At the r²SCAN+rVV10 level, an m-ZrO<sub>2</sub> (001) slab in vacuum (P21/c, 6 cation layers) (bare) (remark: this method missed its lab check) shows an expansion (+) or contraction (−) of the 1–2 cation layer spacing relative to bulk (numbering starts at the outermost layer, both faces averaged) of 1.8 %, an expansion (+) or contraction (−) of the 2–3 cation layer spacing relative to bulk (numbering starts at the outermost layer, both faces averaged) of 1.5 % and an expansion (+) or contraction (−) of the 3–4 cation layer spacing relative to bulk (numbering starts at the outermost layer, both faces averaged) of 1.3 %.